HSE06 at r²SCAN's lattice gives Si on Al's site next to a vacancy of Al in zinc-blende AlAs (F-43m) (charge 0, Cs symmetry) (remark: the ground state's spin is unsure) a mean distance from Si to 4 As neighbours (for the defect's Si, 64-site cell, one k-point) of 2.394 Å.